Formula; Space group; System; Theory; Remark; Result
InO; No. 139; -; MACE-MPA-0+D3(BJ) (machine-learned potential); -; "elastic constant C11 98.42 GPa; elastic constant C12 99.28 GPa; elastic constant C13 47.36 GPa; elastic constant C33 134.3 GPa; elastic constant C44 16.93 GPa"
MgZnS2; P3m1; Au substituting for Mg, 1 in 9; optPBE-vdW; -; "net spin moment of the cell 0.998 μB; largest spin moment on one atom 0.254 μB"
CaY2As2; P4/mbm; (101) surface, 10.5 Å film; vdW-DF-cx; doubtful: it includes the strain energy of another functional's geometry; surface energy 1.51 J/m²
delta-Al3Pd2; -; Ga(Pd), 1 in 12; HSE06; -; density of states within about 0.4 eV of the Fermi level 0.184 states/eV per atom
VLaO4; No. 14; In(V), 12.5% In; PBEsol; -; "net spin moment of the cell 2 μB; largest spin moment on one atom 0.551 μB"
beta-Y2Si2O7; No. 12; Sr(Y), 1 in 6; r2SCAN; -; "lattice constant a 6.915 Å; lattice constant b 9.153 Å; lattice constant c 4.734 Å; mean distance from the doped site to its 6 nearest neighbours 2.528 Å; change in volume per atom 2.425 %"
ordered Si0.5Ge0.5O2(010) surface; No. 65; 9.2 Å film; PBEsol+D3(BJ); -; electron affinity 5.63 eV
5H-AlCaSi; -; Zr(Ca) (site 3 of 3), 1 in 15; PBEsol; -; substitution energy 0.12 eV
LuRbFr2F6(110) surface; No. 225; 6.8 Å film; vdW-DF2; -; calculated smallest direct gap 4.119 eV
ZnCuRh2Sc4(10-10) surface; No. 166; 3.9 Å film; HSE06; -; work function 3.10 eV
InTi2N MAX phase; -; Nb(Ti), 1 in 16; r2SCAN; -; substitution energy 0.96 eV
MoTi4Zr2N7; No. 2; V(N)^0 (next to 1 Mo, 4 Ti and 1 Zr), 42-atom cell; LDA; doubtful: the cells may differ in a second way, such as a distortion that only some of them made, so their differences needn't come from the stated change; density of states within about 0.4 eV of the Fermi level 0.413 states/eV per atom